Computed values

PBE gives a (001)-oriented surface of MoW₂Si₆ (C222) (19.9 Å film) a surface energy σ of 1.97 J/m^2.